Simulation summary

Task: estimate the MACE-MPA-0 (machine-learned potential) result for Ca4AlGa3O10 (space group Fmm2, no. 42).
Answer: average volume per atom 12.6 Å^3/atom